Computed values

interfacial B in the Ir(111)/two-layer graphene coincidence supercell, most stable interstitial site, one solute atom per 0.83 nm², matched at 13:16 surface cells, rotated by 13.9°, graphene strained by -0.5% and -0.5% | r²SCAN+rVV10 (remark: not checked against measurements; an idealized interface, with no sites tried inside the graphene) | energy of the segregated solute minus that of the solute on an interstitial site in bulk Ir -1.31 eV